DFT results

Q: What does r2SCAN+rVV10 give for a single H2O molecule on a pristine freestanding hexagonal SiO2 bilayer (in the physisorbed state)?
A: The largest displacement of an atom of the sheet is 0.05 Å and the net spin moment is 0.00 μB.

Task: estimate the r2SCAN+rVV10 result for one H2 molecule on free-standing pristine monolayer h-BN (in the physisorbed state).
Answer: largest displacement of an atom of the sheet 0.02 Å and net spin moment 0.00 μB